Computed values

## Co3 Si1 (space group P6_3/mmc), hafnium at the cobalt position (Hf_Co), sublattice concentration 1/18
r²SCAN results
lattice constant a: 4.989 Å
lattice constant c: 3.967 Å
mean distance from the doped site to its 12 nearest neighbours: 2.562 Å
change in volume per atom: 4.856 %

## L12 Pt3Al, lead at the aluminum position (Pb_Al), sublattice concentration 1/8
r²SCAN results
lattice constant a: 3.917 Å
mean distance from the doped site to its 12 nearest neighbours: 2.856 Å
change in volume per atom: 2.144 %

## Cu1 Ga1 La1 (space group P31m)
r²SCAN results
lattice constant a: 7.181 Å
lattice constant c: 4.187 Å

## TaSn2S2Se4 (space group P3m1)
r2SCAN+D3(BJ) results
lattice constant a: 3.668 Å
lattice constant c: 18.42 Å